Calculated properties

PET-MAD-S 1.6 (machine-learned potential) run on In3Se3S (No. 166) finished: formation energy from the elements = -0.64 eV per atom
WC run on Co4NiCu2 (No. 160) (remark: doubtful: it includes the strain energy of another functional's geometry) finished: formation energy from the elements = 0.08 eV per atom
PBEsol run on HgZn4SeTe4 (R3m), (11-20) surface, 4.3 Å film finished: calculated bandgap energy = 2.08 eV
r2SCAN run on C40 CrSi2, Li-on-Si substitution, 1 in 18 finished: substitutional energy = 0.74 eV
r2SCAN run on Rb2PtBr2I4 (No. 139), Se-on-Br substitution, 1 in 8 finished: a-axis length = 7.954 angstrom, c = 10.84 angstrom, mean nearest-neighbor distance dNN of the dopant site = 2.436 angstrom, change in average atomic volume = -0.502 %
rVV10 run on Hf2S3Te (No. 12) finished: volume = 25.0 Å3/atom
PBEsol+DMFT run on FeSi4P4 (P1) finished: largest lasting magnetic moment of any d shell in the paramagnetic regime = 0.000 Bohr magnetons, largest instantaneous d-shell magnetic moment = 1.521 Bohr magnetons
PET-OMat-S (machine-learned potential) run on Y3Cu8Ga (Cm), Sc substituting for Y (next to 12 Cu, 1 Ga and 3 Y), 1 in 9 finished: substitutional energy = 0.05 eV